Compound & Space group & Functional & Resistivity at 300 K of a square wire 8 nm wide in r2SCAN [μΩ cm] \\
\hline
Al1 Ca1 Lu1 Si2 & No. 62 & DFT (r2SCAN) & 51.6 \\
Au3 Hf1 Pd2 & No. 12 & DFT (r2SCAN) & 31.1 \\
ScTiNbB6 & R3m & DFT (r2SCAN) & 41.5 \\
C4 Nb1 Ti2 W1 & No. 10 & DFT (r2SCAN) & 43.2 \\